We ran r²SCAN on GaAs in F4̄3m (fully relaxed (001)[110] shear deformation) and found that its strain energy (at 1.4% shear strain) is 0.8 meV/atom, its strain energy (at 3.5% shear strain) is 5.2 meV/atom, its strain energy (at 7% shear strain) is 20.8 meV/atom, its strain energy (at 10.5% shear strain) is 46.4 meV/atom, its strain energy (at 14% shear strain) is 81.1 meV/atom and its strain energy (at 17.5% shear strain) is 123.7 meV/atom.
We ran r²SCAN on an ordered alloy formed by replacing 1 out of every 16 Si atoms with Ti in Si in Fd3̄m (electrically neutral F4̄3m cell of Si₁₅Ti, shear loading along [112̄] on (111), fully relaxed apart from the imposed shear) (remark: the structure may change to another form before the highest stress) and found that its strain energy (at 28% shear strain) is 161.1 meV/atom.
When Al2O3 in R-3c (corundum-type structure, in tension along [10-11], other stresses relaxed) is calculated with r²SCAN, the strain energy (at 1% tensile strain) is 1.1 meV/atom, the strain energy (at 2.5% tensile strain) is 6.6 meV/atom, the strain energy (at 5% tensile strain) is 25.0 meV/atom, the strain energy (at 7.5% tensile strain) is 52.8 meV/atom, the strain energy (at 10% tensile strain) is 87.4 meV/atom and the strain energy (at 12.5% tensile strain) is 126.2 meV/atom.
When C in Fd3̄m (fully relaxed (110)[11̄0] shear deformation) is calculated with r²SCAN, the strain energy (at 1.4% shear strain) is 1.7 meV/atom, the strain energy (at 3.5% shear strain) is 10.7 meV/atom, the strain energy (at 7% shear strain) is 42.8 meV/atom, the strain energy (at 10.5% shear strain) is 96.1 meV/atom, the strain energy (at 14% shear strain) is 170.5 meV/atom and the strain energy (at 17.5% shear strain) is 265.3 meV/atom.
When TaN in Fm-3m (in tension along [111], other stresses relaxed) is calculated with r²SCAN (remark: in r2SCAN the structure is unstable, or nearly so, even before it's strained), the strain energy (at 45% tensile strain) is 1210.1 meV/atom, the strain energy (at 47.5% tensile strain) is 1354.0 meV/atom, the strain energy (at 50% tensile strain) is 1499.5 meV/atom, the strain energy (at 52.5% tensile strain) is 1645.3 meV/atom, the strain energy (at 55% tensile strain) is 1790.3 meV/atom and the strain energy (at 57.5% tensile strain) is 1933.9 meV/atom.
We ran r²SCAN on AlN in P63mc (wurtzite structure, in shear on (11-20) along [0001], other stresses relaxed) and found that its strain energy (at 1.4% shear strain) is 0.8 meV/atom, its strain energy (at 3.5% shear strain) is 4.9 meV/atom, its strain energy (at 7% shear strain) is 19.6 meV/atom, its strain energy (at 10.5% shear strain) is 44.0 meV/atom, its strain energy (at 14% shear strain) is 77.6 meV/atom and its strain energy (at 17.5% shear strain) is 120.0 meV/atom.